Simulation summary

r2SCAN predicts that the 24 In atoms in amorphous InGaZnO4 quenched at 3 K/ps (defect-free, quenched sample 8) (remark: such values missed their lab check, which had only other elements; a learned potential made the glass) has a mean size of the quadrupole coupling C_Q of ¹¹⁵In (over all) of 227 MHz, a mean size of the quadrupole coupling C_Q of ¹¹⁵In (over the 9 bonded to 5 O) of 229 MHz and a mean size of the quadrupole coupling C_Q of ¹¹⁵In (over the 15 bonded to 6 O) of 226 MHz.